| Crystal | System | Theory | Remark | Result |
|---|---|---|---|---|
| OCHNCO adsorbed on the Cu(111) surface | - | rev-vdW-DF2 | this method missed its lab check | chemisorption or physisorption energy (negative if bound) -0.87 eV; formation energy relative to H₂O(g), CH₄(g), NH₃(g) and H₂(g) 4.26 eV |
| WCp2H2 adsorbed on hydroxylated α-Al2O3(0001), with 15.3 bridging OH per nm² | undissociated, 0.73 molecules/nm² | ωB97M-V//r2SCAN+rVV10 | not checked against measurements | E_slab+ads − E_slab − E_ads,free -1.01 eV |
| cyclo[CH2CH2CH2CH2CH2CH2CHCH] adsorbed on Rh(211) | - | r2SCAN+rVV10//rev-vdW-DF2 | the same calculation in rev-vdW-DF2 missed its lab check; the slab's lower magnetic state isn't used | chemisorption or physisorption energy (negative if bound) -2.44 eV; energy of formation from CH₄(g) and H₂(g) 5.29 eV |
| HfI₄ on TiN(111) with θ(O) = 1 ML in the next N lattice positions and θ(H) = 1/3 ML on top of the O | undissociated, 1.08 molecules/nm² | rev-vdW-DF2 | not checked against measurements; an idealized termination | E_slab+ads − E_slab − E_ads,free -1.24 eV |
| Ta(NMe2)5 adsorbed on dried amorphous SiO2, with strained, exposed Si and 1.4 free OH per nm² | coverage 0.69 per nm², intact | ωB97M-V//r2SCAN+rVV10 | the same calculation in r2SCAN+rVV10 missed its lab check; one small patch, and a learned potential made the glass; the surface is metastable, as it has a lower form; at best metastable, as a reacted form is lower in r2SCAN+rVV10 | E_slab+ads − E_slab − E_ads,free -1.95 eV |
| ZrCp(NMe2)3 adsorbed on Si(110), with one H on each top Si atom | undissociated, 0.80 molecules/nm² | RPBE-D3//r2SCAN+rVV10 | not checked against measurements | E_slab+ads − E_slab − E_ads,free -0.59 eV |
| HNMe2 adsorbed on AlN(0001), with NH2 on three in four of the top Al atoms and NH3 on the rest | coverage 1.00 per nm², intact | HSE06-D3//r2SCAN+rVV10 | not checked against measurements; the slab has an unscreened polarization field | E_slab+ads − E_slab − E_ads,free -0.45 eV |
| SiH2Cl2 adsorbed on β-Si3N4(0001) with 6.0 NH2 and 6.0 NH per nm² | coverage 0.67 per nm², intact | r2SCAN+rVV10 | not checked against measurements | E_slab+ads − E_slab − E_ads,free -0.57 eV |
| CF2 adsorbed on hydroxylated monoclinic HfO2(-111), with 2.3 terminal OH, 2.3 bridging OH and 2.3 H2O per nm² | coverage 0.76 per nm², intact | r2SCAN+rVV10 | not checked against measurements; at best metastable, as a reacted form is lower in r2SCAN+rVV10; a bond of the surface opens | E_slab+ads − E_slab − E_ads,free -1.62 eV |
| AlMe3 adsorbed on a free monolayer of h-BN | undissociated, 0.74 molecules/nm² | r2SCAN+rVV10 | not checked against measurements; counts from the monomer, though the vapour can be largely dimers | E_slab+ads − E_slab − E_ads,free -0.59 eV |
| HBr on a Ge(100)-(2×1) slab whose dimers each hold one OH and one H, with all OH on the same side of the row | undissociated, 0.78 molecules/nm² | ωB97M-V//r2SCAN+rVV10 | not checked against measurements; at best metastable, as a reacted form is lower in r2SCAN+rVV10 | E_slab+ads − E_slab − E_ads,free -0.32 eV |
| C2H6 adsorbed on Si-terminated hexagonal MoSi2(10-11) | - | r2SCAN+rVV10//rev-vdW-DF2 | the same calculation in rev-vdW-DF2 missed its lab check | chemisorption or physisorption energy (negative if bound) -0.25 eV; energy of formation from CH₄(g) and H₂(g) 0.55 eV |
| AlMe2Cl adsorbed on fluorinated bixbyite Y2O3(111), with 9.3 F per nm² | undissociated, 0.52 molecules/nm² | ωB97M-V//r2SCAN+rVV10 | not checked against measurements; one of several forms of this termination; counts from the monomer, though the vapour can be largely dimers | E_slab+ads − E_slab − E_ads,free -2.69 eV |
| HfCp(NMe2)3 adsorbed on hydroxylated anatase TiO2(001), with 4.7 terminal OH per nm² | undissociated, 0.78 molecules/nm² | r2SCAN+rVV10 | not checked against measurements; the real surface's reconstruction is left out; at best metastable, as a reacted form is lower in r2SCAN+rVV10 | E_slab+ads − E_slab − E_ads,free -1.00 eV |
| AlBrI₂ adsorbed on the Al-terminated Al₃Ta(110) surface | - | rev-vdW-DF2 | this method missed its lab check | chemisorption or physisorption energy (negative if bound) -2.61 eV; energy of formation from Al(s), HBr(g), HI(g) and H₂(g) -5.41 eV |
| Hf(NEt2)4 adsorbed on Mo(110), with half a layer of O in threefold hollows (2×1) | undissociated, 0.55 molecules/nm² | rev-vdW-DF2 | not checked against measurements; at best metastable, as a reacted form is lower in r2SCAN+rVV10 | E_slab+ads − E_slab − E_ads,free -1.68 eV |
| NH₃ adsorbate on a distorted, bare cubic TaN(100) slab | undissociated, 0.65 molecules/nm² | RPBE | the same calculation in r2SCAN+rVV10 missed its lab check; the thin slab distorts; the surface is metastable, as it has a lower form | E_slab+ads − E_slab − E_ads,free -0.78 eV |
| H₂O on clean GaP(110) | undissociated, 0.80 molecules/nm² | HSE06-D3//r2SCAN+rVV10 | the same calculation in r2SCAN+rVV10 missed its lab check | E_slab+ads − E_slab − E_ads,free -1.04 eV |
| COS adsorption complex on clean Ir(111) | undissociated, 0.98 molecules/nm² | rev-vdW-DF2 | the same calculation in r2SCAN+rVV10 missed its lab check; at best metastable, as a reacted form is lower in r2SCAN+rVV10 | E_slab+ads − E_slab − E_ads,free -0.60 eV |
| TaF₃ adsorbed on the Si-terminated TaSi₂(10-12) surface | - | r2SCAN+rVV10//rev-vdW-DF2 | the same calculation in rev-vdW-DF2 missed its lab check; some starts fell apart, so it may be short-lived | chemisorption or physisorption energy (negative if bound) -3.44 eV; formation energy referenced to solid Ta and gas-phase HF and H₂ -4.12 eV |
| adsorbed HCHO on Al-terminated θ-CuAl₂(001) | - | r2SCAN+rVV10//rev-vdW-DF2 | the same calculation in rev-vdW-DF2 missed its lab check | chemisorption or physisorption energy (negative if bound) -2.84 eV; E_form (ref. CH₄(g), H₂O(g), H₂(g)) -0.23 eV |
| CH₄ on the mixed aluminum/iridium-terminated IrAl (110) surface | - | optB88-vdW//rev-vdW-DF2 | the same calculation in rev-vdW-DF2 missed its lab check | chemisorption or physisorption energy (negative if bound) -0.16 eV |
| CH₃C(CH₃)O on the Si-terminated C49-TiSi₂(021) surface (a < c < b) | - | rev-vdW-DF2 | this method missed its lab check; the surface itself rearranges | chemisorption or physisorption energy (negative if bound) -1.50 eV; E_form (ref. CH₄(g), H₂O(g), H₂(g)) 1.36 eV |
| SiH2I2 adsorbed on bare Co(0001) | coverage 1.19 per nm², intact | r2SCAN+rVV10 | this method missed its lab check; at best metastable, as a reacted form is lower in r2SCAN+rVV10 | E_slab+ads − E_slab − E_ads,free -1.15 eV |
| Co(Me-amd)2 adsorbed on Al/Co-terminated CoAl(110) | Me-amd: N,N'-dimethylacetamidinate | optB88-vdW//rev-vdW-DF2 | the same calculation in rev-vdW-DF2 missed its lab check | chemisorption or physisorption energy (negative if bound) -3.60 eV; energy of formation from Co(s), CH₄(g), NH₃(g) and H₂(g) 6.76 eV |
| AlMe3 adsorbed on hydroxylated tetragonal SrTiO3(001), SrO-ended, with 3.3 OH that bridge two Sr and 3.3 lattice OH per nm² | undissociated, 0.83 molecules/nm² | ωB97M-V//r2SCAN+rVV10 | not checked against measurements; the real surface's reconstruction is left out; counts from the monomer, though the vapour can be largely dimers; the surface is metastable, as it has a lower form; a bond of the surface opens | E_slab+ads − E_slab − E_ads,free -2.59 eV |
| RuO₄ adsorbed on Si-precovered Ru(0001) with 11.8 Si atoms per nm² | slab cell with a surface area of 1.02 nm² | RPBE//rev-vdW-DF2 | the same calculation in rev-vdW-DF2 missed its lab check on clean surfaces; it may split as it lands; the layer has a lower arrangement that the search missed | chemisorption or physisorption energy (negative if bound) -6.96 eV |
| ZrCl₄ adsorbed on bare hexagonal La₂O₃(0001) | undissociated, 0.83 molecules/nm² | rev-vdW-DF2//r2SCAN+rVV10 | not checked against measurements | E_slab+ads − E_slab − E_ads,free -2.43 eV |
| hydroxylated monoclinic ZrO₂(001) (7.5 bridging OH per nm²) with adsorbed HfCl₄ | undissociated, 0.93 molecules/nm² | RPBE-D3//r2SCAN+rVV10 | not checked against measurements | E_slab+ads − E_slab − E_ads,free -1.97 eV |
| CH3NH2 adsorbed on Si-terminated ZrSi2(021) (axes c < a < b) | - | RPBE//rev-vdW-DF2 | the same calculation in rev-vdW-DF2 missed its lab check | chemisorption or physisorption energy (negative if bound) -0.45 eV; E_form (ref. CH₄(g), NH₃(g), H₂(g)) 0.71 eV |
| WOF₃ adsorbed on Si-terminated t-WSi₂(112) | - | RPBE//rev-vdW-DF2 | the same calculation in rev-vdW-DF2 missed its lab check; some starts fell apart, so it may be short-lived | chemisorption or physisorption energy (negative if bound) -2.21 eV; energy of formation from W(s), HF(g), H₂O(g) and H₂(g) -2.38 eV |
| Si2Cl6 adsorbed on Si-terminated CoSi2(111) precovered with 2.0 Co(Cp) per nm² | slab cell with a surface area of 1.49 nm² | rev-vdW-DF2 | this method missed its lab check on clean surfaces | chemisorption or physisorption energy (negative if bound) -0.61 eV |